Compound; Symmetry; Case; Functional; Electron affinity χ [eV]
Na3Ca3InP4; P63mc; (21-30) surface, ending in Na (out of NaCa) over Ca, Na (out of NaInP), P, P, NaCa, P, InP (out of NaInP), Ca (out of NaCa) and NaCa, from the bulk band edges; r²SCAN; 1.33
rock-salt MgSe; Fm-3m; (311) surface, ending in half a plane of Mg over Se, from the bulk band edges; HSE06; 2.73